compound, symmetry, method, result
Y8CuGa2, No. 12, r²SCAN, nearest-neighbour bond length d(Y–Cu) 2.95 angstrom; nearest-neighbour bond length d(Y–Ga) 2.98 angstrom
Gd2CoGe2, No. 12, r²SCAN, nearest-neighbour bond length d(Co–Ge) 2.40 angstrom; nearest-neighbour bond length d(Gd–Ge) 2.94 angstrom
Na3Co2PdO6, No. 5, r²SCAN+U, nearest-neighbour bond length d(Co–O) 1.96 angstrom; nearest-neighbour bond length d(Pd–O) 2.03 angstrom; nearest-neighbour bond length d(Na–O) 2.29 angstrom
CrV2O6, No. 2, r²SCAN+U, nearest-neighbour bond length d(V–O) 1.64 angstrom; nearest-neighbour bond length d(Cr–O) 1.94 angstrom
MgCo3FeO8, No. 12, r²SCAN+U, nearest-neighbour bond length d(Co–O) 1.87 angstrom; nearest-neighbour bond length d(Fe–O) 2.01 angstrom; nearest-neighbour bond length d(Mg–O) 2.09 angstrom
BaRuV2O8, C2/m, r²SCAN, nearest-neighbour bond length d(V–O) 1.66 angstrom; nearest-neighbour bond length d(Ru–O) 1.96 angstrom; nearest-neighbour bond length d(Ba–O) 2.74 angstrom
LaBi6O4(PO4)4, No. 2, r²SCAN, nearest-neighbour bond length d(P–O) 1.53 angstrom; nearest-neighbour bond length d(Bi–O) 2.18 angstrom; nearest-neighbour bond length d(La–O) 2.48 angstrom
Ba8SbP4, No. 12, r²SCAN+rVV10, nearest-neighbour bond length d(Ba–P) 3.07 angstrom; nearest-neighbour bond length d(Ba–Sb) 3.50 angstrom
Rb8Br3Cl4, No. 12, r²SCAN+rVV10, nearest-neighbour bond length d(Rb–Cl) 3.30 angstrom; nearest-neighbour bond length d(Rb–Br) 3.35 angstrom
Cs2BiF6, No. 225, r²SCAN, nearest-neighbour bond length d(Bi–F) 2.13 angstrom; nearest-neighbour bond length d(Cs–F) 3.30 angstrom
Ca4TaN4, No. 2, r²SCAN, nearest-neighbour bond length d(Ta–N) 1.94 angstrom; nearest-neighbour bond length d(Ca–N) 2.34 angstrom
Tl2PaSnSe4, P2/m, r²SCAN+rVV10, nearest-neighbour bond length d(Pa–Se) 2.83 angstrom; nearest-neighbour bond length d(Sn–Se) 2.98 angstrom; nearest-neighbour bond length d(Tl–Se) 3.24 angstrom
NaPuWMoO8, I-4, r²SCAN, nearest-neighbour bond length d(Mo–O) 1.78 angstrom; nearest-neighbour bond length d(W–O) 1.79 angstrom; nearest-neighbour bond length d(Pu–O) 2.43 angstrom; nearest-neighbour bond length d(Na–O) 2.48 angstrom
Ba2HgPuS5, No. 9, r²SCAN+rVV10, nearest-neighbour bond length d(Hg–S) 2.43 angstrom; nearest-neighbour bond length d(Pu–S) 2.63 angstrom; nearest-neighbour bond length d(Ba–S) 3.09 angstrom
Y4PtBi, P21/m, r²SCAN, nearest-neighbour bond length d(Y–Pt) 2.75 angstrom; nearest-neighbour bond length d(Y–Bi) 3.16 angstrom
Li3Pt3O8, R-3m, r²SCAN, nearest-neighbour bond length d(Li–O) 1.98 angstrom; nearest-neighbour bond length d(Pt–O) 2.00 angstrom